Task: estimate the BEEF-vdW result for Hf10MoWCu4 (Cmmm) (remark: doubtful: it includes the strain energy of another functional's geometry).
Answer: energy of mixing from Hf5MoCu2 and Hf5WCu2 in the I4/mmm structure 4.336 meV/atom